Computed values

compound  symmetry  case  functional  remark  shortest B–O distance among the neighbors of B and of its initial site [Å]  radial force constant for the shortest B–O contact (counting O atoms neighbouring B or its unrelaxed site) [eV/Å²]  B–O distance for the 2nd nearest O atom among the neighbors of B and of its initial site [Å]  spring constant for stretching between boron and the 2nd closest oxygen atom adjacent to it or to its initial position [eV/Å²]  3rd shortest B–O distance, counting neighbors of B and of its unrelaxed position [Å]  B–O stretching force constant for the 3rd nearest O among the neighbors of B and of its initial site [eV/Å²]
ZnInGaO4 (IGZO)  #160  substitutional B impurity at the O site (B_O), ordered model, (3 Ga + 1 Zn)-coordinated O site, charge +3, B relaxed off the site, like an interstitial beside a vacancy  DFT (r2SCAN)  its structure depends on the supercell's size  1.39  21.3  1.40  19.0  1.41  17.9